First-principles data

Formula; Symmetry; Method; Remark; Energy of mixing ΔE_mix (reference states: BaAgO₂ and BaAgS₂, both in space group P4/mmm) [meV/atom]
Ba₂Ag₂SO₃; Fmmm, no. 69; r²SCAN; doubtful: the cell and its end members may not have kept one structure; 133.5